ordered Al0.75Ga0.25Sb (#215) by PBE0 (remark: doubtful: it includes the strain energy of another functional's geometry) -> mixing energy relative to GaSb and AlSb in the F-43m structure 1.908 meV atom⁻¹